Calculated properties

1. In4AsP3 (Amm2): HSE06 with spin-orbit coupling where it matters, at 300 K density-of-states mass of the holes in HSE06 0.54 mₑ